DFT results

Si2W [#139], freestanding nanowire (growth direction [100], diameter 1.06 nm), 21 atoms per repeat, as W7Si14, 300 K, current along the wire
functional: PBEsol on rescaled r2SCAN geometries
remark: not checked against measurements; functionals differ widely on its moments; its moments gain little, and may vanish with more k-points
ballistic conductance Gb: 4.16 G₀
conductance per unit cross-section in the ballistic limit: 0.369 ×10¹⁵ S/m²
bulk-normalized ballistic conductance per area: 2.71
fraction of bulk conductivity at the same constant scattering time: 0.887